First-principles data

- orthorhombic Ca2PtGe3 in Fmmm, orthorhombic: r²SCAN unscreened intraband plasma energy 3.24 eV, lowest bare plasma energy over all polarisations 2.44 eV, lowest volume plasmon energy E_p 14.70 eV, α_s (opaque sample) 55 %, daylight transmission at 10 nm thickness 26 %, width of the energy range where the principal components of Re ε differ in sign 0.00 eV
- monoclinic Ba2Zn2In in C2/m, monoclinic: r²SCAN unscreened intraband plasma energy 2.31 eV, lowest bare plasma energy over all polarisations 2.16 eV, lowest volume plasmon energy E_p 9.48 eV, α_s (opaque sample) 44 %, daylight transmission at 10 nm thickness 28 %, width of the energy range where the principal components of Re ε differ in sign 0.00 eV
- hexagonal Y3Rh9Sn3P2 in P-62m, hexagonal: r²SCAN unscreened intraband plasma energy 3.29 eV, lowest bare plasma energy over all polarisations 1.80 eV, lowest volume plasmon energy E_p 17.81 eV, α_s (opaque sample) 45 %, daylight transmission at 10 nm thickness 26 %, width of the energy range where the principal components of Re ε differ in sign 0.00 eV
- tetragonal Ba2AuZn3Sn4 in P-4m2, tetragonal: r²SCAN unscreened intraband plasma energy 4.00 eV, lowest bare plasma energy over all polarisations 3.14 eV, lowest volume plasmon energy E_p 11.18 eV, α_s (opaque sample) 40 %, daylight transmission at 10 nm thickness 22 %, width of the energy range where the principal components of Re ε differ in sign 0.05 eV
- monoclinic Ag4Zn5Al2 in P2/m, monoclinic: r²SCAN unscreened intraband plasma energy 6.50 eV, lowest bare plasma energy over all polarisations 5.90 eV, lowest volume plasmon energy E_p 11.99 eV, localized surface plasmon resonance quality factor −ε_1/ε_2 at 633 nm 0.58, α_s (opaque sample) 25 %, daylight transmission at 10 nm thickness 13 %
- La5RuPt2 in C2/m: r²SCAN unscreened intraband plasma energy 2.75 eV, lowest bare plasma energy over all polarisations 2.50 eV, lowest volume plasmon energy E_p 10.60 eV, localized surface plasmon resonance quality factor −ε_1/ε_2 at 633 nm 0.23, α_s (opaque sample) 43 %, daylight transmission at 10 nm thickness 31 %
- tetragonal Sc4BSeS2 in I-4m2, tetragonal: r²SCAN unscreened intraband plasma energy 3.41 eV, lowest bare plasma energy over all polarisations 2.95 eV, lowest volume plasmon energy E_p 12.09 eV, α_s (opaque sample) 59 %, daylight transmission at 10 nm thickness 46 %, width of the energy range where the principal components of Re ε differ in sign 0.00 eV
- WNi9Al2 in P4/mmm: r²SCAN unscreened intraband plasma energy 2.28 eV, lowest bare plasma energy over all polarisations 1.56 eV, lowest volume plasmon energy E_p 18.40 eV, localized surface plasmon resonance quality factor −ε_1/ε_2 at 633 nm 0.17, α_s (opaque sample) 35 %, daylight transmission at 10 nm thickness 15 %